## LN (LiNbO₃) (space group C2/m)
DFT-PBE results
E − E(R-3c): 9.94 meV per atom

## lanthanum aluminum oxide (LaAlO₃) (space group I4/mcm)
PBEsol+D3 results
remark: doubtful: it includes the strain energy of another functional's geometry
E − E(R-3c): -0.50 meV per atom

## Sc2O3 (space group R-3)
rigid-ion Morse (force field) results
E − E(R-3c): 97.79 meV per atom

## sodium bismuthate(V) (NaBiO₃) (space group R3c), relaxed from R3c
DFT-r2SCAN results
E − E(R-3c): -6.98 meV per atom

## orthorhombic lanthanum indium oxide (space group Pnma)
optB88-vdW results
remark: doubtful: it includes the strain energy of another functional's geometry
E − E(R-3c): -48.52 meV per atom

## rhombohedral LaGaO3 (space group R-3c), started as R3c
revPBE results
E − E(R-3c): 0.00 meV per atom

## KBe₂BO₃F₂ (space group R32), initial structure: C2
SevenNet-0 (machine-learned potential) results
E − E(R-3c): 0.02 meV per atom

## CaIrO3-type Ga2O3 (space group Cmcm)
DFT-PBEsol results
E − E(R-3c): 246.1 meV per atom

## NaMoO₃ (space group R-3c), relaxed from R3c
DFT-PBE results
remark: doubtful: it includes the strain energy of another functional's geometry
E − E(R-3c): 0.08 meV per atom